First-principles data

compound, symmetry, functional, result
rhombohedral ordered Ba2NBr0.8Cl0.2, R-3m, HSE, calculated electronic band gap 1.91 eV
monoclinic Al2GeI8, C2/m, "r²SCAN, averaged at 300 K", mean hole effective mass mh* 1.98 mₑ
rocksalt BiY, Fm-3m, r²SCAN+rVV10, ρ 7.94 g/cm3; E_compound − E_competing phases -281 meV atom⁻¹; atomization energy per atom 4.59 eV per atom; DOS at EF 0.11 per eV per atom
hexagonal AgS2Ta, P-6m2, r²SCAN, ρ 7.75 g/cm3; E_compound − E_competing phases 14 meV atom⁻¹; atomization energy per atom 5.08 eV per atom; DOS at EF 0.14 per eV per atom
Fr2YAcS4, P-3m1, r²SCAN, E_form -2.08 eV per atom
orthorhombic Cl4CuNa2Rb, Cmcm, r²SCAN, V/N 24.2 A^3/atom
tetragonal C3Lu2Ni5, P4/mbm, r²SCAN, V/N 12.3 A^3/atom
triclinic F2O3Te2, P-1, "r²SCAN, of the electrons alone, at long wavelengths", linear birefringence 0.165; refractive index 1.981
tetragonal AuRhZn2, P4/mmm, GGA-PBEsol, resistivity of a square wire of width 8 nm at room temperature 21.6 uOhm cm
monoclinic B5CRb, Pm, G0W0@r²SCAN, minimum direct gap from r²SCAN-based G₀W₀ 2.22 eV; direct QP gap minus fundamental QP gap (G_0W_0 from r2SCAN) 0.02 eV
trigonal Bi2O2S, P-3m1, "a learned potential, harmonic, on a structure that the potential relaxed and DFT didn't", "wavenumber of the lowest-lying q = 0 optical phonon computed with an ML potential (negative for an unstable mode) 57 1/cm; maximum phonon frequency at Γ from a machine-learned interatomic potential (no NAC) 385 1/cm; lowest phonon frequency at cell-doubling wavevectors from a machine-learning potential (negative if imaginary) 28 1/cm; imaginary soft-mode frequency from an ML potential (most negative value, 0 if none) -129 1/cm; MLIP maximum phonon frequency 477 1/cm"
AcTeSe, P4bm, "r²SCAN+rVV10, from the optical spectrum", conduction-electron plasma energy 2.44 eV
Mg4Pt3Sb4, P-43m, r²SCAN, solar-weighted absorptance of a planar surface 43 %; −ε′/ε″ (633 nm) 0.56; reflectivity at 633 nm 44 %; visible light transmittance of a film 10 nm thick 66 %
tetragonal GePt2, I4/mmm, r²SCAN+rVV10, net magnetic moment μ 0.00 μB/atom
SrMg2P2, P-3m1, "a calculation of masses (PBEsol's bands fitted to HSE06's, without spin-orbit coupling)", "HSE06 conduction-band complexity factor 6.2; m*_DOS,e (HSE06) 1.32 mₑ; HSE06 conduction-band effective mass in the light-mass direction 0.28 mₑ; HSE06 conduction-band effective mass in the heavy-mass direction 1.70 mₑ; min[E_CB2(k) − E_CB1(k)] for k near the CBM (HSE06) 1.66 eV; assured electron Fermi-surface complexity factor Nv*K* at the HSE06 level 6.2"
tetragonal CdTi, P4/nmm, r²SCAN, ρ 7.08 g/cm3; E_compound − E_competing phases -8 meV atom⁻¹; atomization energy per atom 2.95 eV per atom; DOS at EF 0.58 per eV per atom